Computed values

Compound, Symmetry, Case, Method, Remark, ΔEf [eV atom⁻¹], experiment
La2CdPb, Amm2, -, r2SCAN meta-GGA, doubtful: it includes the strain energy of another functional's geometry, -0.59, -
tin hafnium titanium oxide (Sn₃HfTi₂O₉), P4mm, -, DFT (PBE), -, -2.32, -
Ru₆ZrGe₃Si₃, P6̄m2, -, PW91, doubtful: it includes the strain energy of another functional's geometry, -0.21, -
MoReC2S2, P2/m, -, SevenNet-l3i5 (machine-learned potential), -, 0.45, -
ZrHf₂GeO₈, Pmm2, -, DFT (PBE), -, -2.82, -
strontium lanthanum niobium oxide (Sr₂LaNbO₆), P4/mmm, -, DFT-LDA, -, -3.05, -
PtW₂Se₂Te₄, P3m1, -, r2SCAN meta-GGA, doubtful: it includes the strain energy of another functional's geometry, -0.08, -
chromium silicide (Cr₃Si), Fm3̄m, -, vdW-DF2, doubtful: it includes the strain energy of another functional's geometry, 0.12, Cr3Si (Pm-3n): formation enthalpy = -30 kcal/mol (298 K)
PbGeI₄, C2/m, -, WC, -, -0.49, -
calcium thallium scandium nitride (CaTlScN₂), R3m, -, PET-MAD-S 1.6 (machine-learned potential), -, -0.96, -
molybdenum nickel silicide (Mo₉NiSi₆), I4̄2m, -, DFT (PBE), -, -0.38, -
lanthanum tantalum oxide (LaTaO₄), Cmc2₁, -, DFT (PBE), doubtful: it includes the strain energy of another functional's geometry, -3.25, -
aluminum scandium tantalum oxide (AlScTa₂O₈), P2, -, DFT (PBEsol), -, -3.14, -
Al₅AsSb₄, P4/mmm, -, optB86b-vdW, doubtful: it includes the strain energy of another functional's geometry, 0.18, -
potassium lithium tantalum oxide (KLiTa₂O₆), R3, -, DFT-LDA, doubtful: it includes the strain energy of another functional's geometry, -2.95, -
titanium niobium germanide (Ti₂NbGe₆), C222, -, PET-OMat-S (machine-learned potential), -, -0.39, -
zinc phosphide (Zn₃P₂), Pn3̄m, -, DFT (PBEsol), -, 0.16, "Zn3P2 (tetragonal, P42/nmc): formation enthalpy = -159 kJ/mol (298 K)"
Ta₂CN, Pmmm, ordered variant in Pmmm, DFT (PBEsol), doubtful: it includes the strain energy of another functional's geometry, -0.87, -
zirconium titanium selenide (ZrTiSe₄), P3̄m1, -, DFT (PBE), doubtful: it includes the strain energy of another functional's geometry, -1.23, -
copper bismuth chloride (CuBiCl₄), C2/m, -, PET-OMat-S+D3(BJ) (machine-learned potential), -, -0.94, -
tantalum tin sulfide (TaSnS₄), Cmmm, -, DFT (PBEsol), -, -0.59, -
Cu2GaAlS4, I-4, -, DFT (PBEsol), -, -0.73, -
KNa7Co2O6, C2/m, -, PBE+U, -, -1.49, -
Si₅GeP₈, Pm, -, LAK, doubtful: it includes the strain energy of another functional's geometry, 0.02, -